With DFT (PBEsol), we obtain for a neutral Sn vacancy in Sc3SnO (Pm-3m) (35-atom cell, from the pure elements) a formation enthalpy of 3.02 eV.

With HSE06 hybrid DFT, we obtain for a neutral Li interstitial in MgCuSb (Cmc21) (24-atom cell, from the pure elements) (remark: doubtful: it includes the strain energy of another functional's geometry) a formation enthalpy of 0.33 eV.

Calculations on a neutral Si vacancy in Sr3VSi2O8 (P-3m1) (42-atom cell, from the pure elements) with HSE06 hybrid DFT (remark: doubtful: it includes the strain energy of another functional's geometry) yield a formation enthalpy of 6.57 eV.

With r2SCAN+SOC, we obtain for a neutral Zn vacancy defect (VZn) (4-fold site) in BaPtZn₃ (I4mm, #107) (25-atom cell, chemical potentials of the pure elements) a formation enthalpy of 0.72 eV.

With PET-OMat-S (machine-learned potential), we obtain for a neutral Te-on-Zn antisite (site 2 of 5) in Zn5S3Te2 (Cm) (30-atom cell, from the pure elements) a formation enthalpy of 2.92 eV.

Calculations on a neutral F vacancy in Li2TiF6 (P-31m) (27-atom cell, from the pure elements) with DFT-LDA (remark: doubtful: it includes the strain energy of another functional's geometry) yield a formation enthalpy of 5.47 eV.

Calculations on the neutral O self-interstitial (Oᵢ) in Cd₂InSbO₆ (R3, #146) (30-atom cell, chemical potentials of the pure elements) with SevenNet-0+D3(BJ) (machine-learned potential) yield a formation enthalpy of 1.58 eV.

With r2SCAN meta-GGA, we obtain for a neutral W-on-vanadium antisite defect (W_V) in VW₂MoSi₈ (P4/mmm, #123) (48-atom cell, chemical potentials of the pure elements) a formation enthalpy of 0.25 eV.

Calculations on the neutral N self-interstitial (Nᵢ) in AlB₃N₄ (P-43m, #215) (32-atom cell, chemical potentials of the pure elements) with MACE-MPA-0 (machine-learned potential) yield a formation enthalpy of 4.03 eV.

With HSE06 hybrid DFT, we obtain for a neutral Pt vacancy defect (VPt) (next to 1 Pt and 7 Sn) in Pt₃Sn₄ (R-3m, #166) (Sn-rich limit, 28-atom supercell) (remark: doubtful: it includes the strain energy of another functional's geometry) a formation enthalpy of 0.76 eV.

Calculations on a neutral H interstitial (Hᵢ) in Ba₃SrMg₄ (P4/mmm, #123) (32-atom cell, chemical potentials of the pure elements) with TM (remark: doubtful: it includes the strain energy of another functional's geometry) yield a formation enthalpy of -0.53 eV.

Calculations on a neutral Se vacancy (site 3 of 4) in Cd3SSe2 (P3m1) (36-atom cell, from the pure elements) with DFT (PBEsol) yield a formation enthalpy of 2.66 eV.

With HSE06 hybrid DFT, we obtain for a neutral Sb vacancy defect (VSb) (site 1 of 3) in Al₅P₂Sb₃ (R3m, #160) (70-atom cell, chemical potentials of the pure elements) (remark: doubtful: it includes the strain energy of another functional's geometry) a formation enthalpy of 3.29 eV.

With rev-vdW-DF2, we obtain for a neutral Zn vacancy defect (VZn) in MgCdZnSe₃ (P3m1, #156) (54-atom cell, chemical potentials of the pure elements) (remark: doubtful: it includes the strain energy of another functional's geometry) a formation enthalpy of 3.22 eV.

Calculations on a neutral O vacancy defect (VO) (site 5 of 5) in Ba₂OsHO₆ (Cm, #8) (30-atom cell, chemical potentials of the pure elements) with HSE06 hybrid DFT (remark: not the ground state; doubtful: it includes the strain energy of another functional's geometry) yield a formation enthalpy of 1.32 eV.

With DFT (PBEsol), we obtain for a neutral N vacancy defect (VN) (site 3 of 3) in Mg₂MnGaN₄ (Pmn2₁, #31) (32-atom cell, chemical potentials of the pure elements) a formation enthalpy of 1.95 eV.